Computed values

Sr2RuNbO6 in I4/m, no. 87; revPBE; density of states N(E) averaged over approximately E_F ± 0.2 eV: 0.323 states/eV per atom; spin polarization near E_F: -83.61 %; largest atomic spin magnetic moment: 0.676 Bohr magnetons
CrMoN2 in Pmm2, no. 25, (001) plane strained biaxially by -1%; DFT-PBEsol; density of states N(E) averaged over approximately E_F ± 0.2 eV: 0.594 states/eV per atom; ⟨v_F⟩: 3.658 10⁵ m/s; E_strain: 5.021 meV atom⁻¹; mean in-plane normal stress in the tension-positive convention: -8.730 GPa
Ba2PbGeO6 in P4/mmm, no. 123; r2SCAN+rVV10; density of states N(E) averaged over approximately E_F ± 0.2 eV: 0.277 states/eV per atom
NbTaN2 in P-6m2; DFT-PBEsol (remark: doubtful); density of states N(E) averaged over approximately E_F ± 0.2 eV: 0.069 states/eV per atom